Crystal; Symmetry; Case; Theory; Remark; Result
zinc-blende AsIn; -; S at the As position (S_{As}), charge +1, no free-carrier scattering; r2SCAN + T-matrix and Boltzmann transport; "this method missed its lab check on dopants that give free carriers; the defect's scattering is probably a little low; the host's gap nearly or wholly closes in this functional"; defect concentration at which κ_latt(300 K) is 10% below its defect-free value 5.4e+19 cm⁻³
zinc-blende BP; F4̄3m; Hf at the B position (Hf_{B}), charge +1, Hf relaxed off the site, no free-carrier scattering; r2SCAN + T-matrix and Boltzmann transport; this method missed its lab check on dopants that give free carriers; "defect concentration at which κ_latt(300 K) is 10% below its defect-free value 7.6e+17 cm⁻³; defect concentration at which κ_latt(300 K) is 50% below its defect-free value 1.6e+19 cm⁻³"
zinc-blende CSi; -; Al at the C position (Al_{C}), charge +1, 2 unpaired electrons, no free-carrier scattering; PBEsol (partly with r2SCAN force constants) + T-matrix and Boltzmann transport; "the same calculation in r2SCAN missed its lab check on dopants that give free carriers; the defect's scattering is probably a little low; leaves out scattering by the defect's spin or reorientation; may not be converged in the phonon mesh; rough, as its electronic state depends on the k-points; sensitive to a small gap between the defect's levels"; "defect concentration at which κ_latt(300 K) is 10% below its defect-free value 1.5e+18 cm⁻³; defect concentration at which κ_latt(300 K) is 50% below its defect-free value 3.4e+19 cm⁻³"
cubic diamond (C); -; interstitial Mg (Mgᵢ), neutral; HSE06 (partly with r2SCAN force constants) + T-matrix and Boltzmann transport; "the same calculation in r2SCAN missed its lab check; from a small supercell, whose images affect the defect strongly"; "defect concentration at which κ_latt(300 K) is 10% below its defect-free value 1.1e+18 cm⁻³; defect concentration at which κ_latt(300 K) is 50% below its defect-free value 1.4e+19 cm⁻³"
zinc-blende GaAs; F-43m; H on As's site, charge +2, H relaxed off the site, no free-carrier scattering; r2SCAN + T-matrix and Boltzmann transport; "this method missed its lab check on dopants that give free carriers; the defect's scattering is probably a little low; rough, as an atom is too loosely held to be harmonic"; "defect concentration at which κ_latt(300 K) is 10% below its defect-free value 2.5e+18 cm⁻³; defect concentration at which κ_latt(300 K) is 50% below its defect-free value 3.6e+19 cm⁻³"
β-Si3N4; P63/m; vacancy on N's site, 2c (on the threefold axis) N site, charge +1, no free-carrier scattering, averaged over directions; r2SCAN + T-matrix and Boltzmann transport; "this method missed its lab check on dopants that give free carriers; the defect's scattering is probably a little low; this method makes the pure crystal's conductivity far too high; a defect's relative effect may be much too large; a lower structure may have been missed; this charge state may not be the stable one"; "defect concentration at which κ_latt(300 K) is 10% below its defect-free value 6.5e+18 cm⁻³; defect concentration at which κ_latt(300 K) is 50% below its defect-free value 1.1e+20 cm⁻³"
GaInO₄Zn; R3m; Ca at the In position (Ca_{In}), ordered model, charge -1, no free-carrier scattering, averaged over directions; HSE06 (partly with r2SCAN force constants) + T-matrix and Boltzmann transport; "the same calculation in r2SCAN missed its lab check on dopants that give free carriers; the defect's scattering is probably a little low; the real, disordered material conducts heat much less well"; defect concentration at which κ_latt(300 K) is 10% below its defect-free value 1.5e+20 cm⁻³
α-Ga2O3; R-3c; Y on Ga's site, neutral, averaged over directions; PBEsol (partly with r2SCAN force constants) + T-matrix and Boltzmann transport; the same calculation in r2SCAN missed its lab check; defect concentration at which κ_latt(300 K) is 10% below its defect-free value 7.9e+19 cm⁻³
zinc-blende AlP; -; Na at the Al position (Na_{Al}), charge -2, no free-carrier scattering; HSE06 (partly with r2SCAN force constants) + T-matrix and Boltzmann transport; "the same calculation in r2SCAN missed its lab check on dopants that give free carriers; the defect's scattering is probably a little low"; "defect concentration at which κ_latt(300 K) is 10% below its defect-free value 3.8e+18 cm⁻³; defect concentration at which κ_latt(300 K) is 50% below its defect-free value 6.8e+19 cm⁻³"
cubic InP; F4̄3m; W at the In position (W_{In}), charge +1, 2 unpaired electrons, no free-carrier scattering; HSE06 (partly with r2SCAN force constants) + T-matrix and Boltzmann transport; "the same calculation in r2SCAN missed its lab check on dopants that give free carriers; the defect's scattering is probably a little low; leaves out scattering by the defect's spin or reorientation"; "defect concentration at which κ_latt(300 K) is 10% below its defect-free value 9e+18 cm⁻³; defect concentration at which κ_latt(300 K) is 50% below its defect-free value 1.2e+20 cm⁻³"
α-Al₂O₃; -; Sr at the Al position (Sr_{Al}), charge -1, Sr relaxed off the site, no free-carrier scattering, averaged over directions; HSE06 (partly with r2SCAN force constants) + T-matrix and Boltzmann transport; "the same calculation in r2SCAN missed its lab check on dopants that give free carriers; the defect's scattering is probably a little low"; "defect concentration at which κ_latt(300 K) is 10% below its defect-free value 2e+19 cm⁻³; defect concentration at which κ_latt(300 K) is 50% below its defect-free value 3.5e+20 cm⁻³"
diamond-cubic Ge; Fd-3m; Te on Ge's site, charge +2, no free-carrier scattering; r2SCAN + T-matrix and Boltzmann transport; this method missed its lab check on dopants that give free carriers; "defect concentration at which κ_latt(300 K) is 10% below its defect-free value 2.2e+19 cm⁻³; defect concentration at which κ_latt(300 K) is 50% below its defect-free value 3.8e+20 cm⁻³"